- CH3CCHC adsorbed on Ni(111): RPBE//rev-vdW-DF2 (remark: the same calculation in rev-vdW-DF2 missed its lab check) formation energy (reference species: CH4(g), H2(g)) 5.63 eV
- interstitial chlorine in amorphous indium zinc oxide (In:Zn = 1:5), at a site where it rests at charge -1 as a chloride ion, with Cl bonded to Zn at 2.44 Å, Zn at 2.59 Å, In at 2.72 Å, Zn at 2.78 Å, Fermi level at the conduction band minimum, against ½Cl2: r2SCAN (remark: a learned potential made the glass; not checked against measurements; one site in one model) E^f (q = -1) -0.30 eV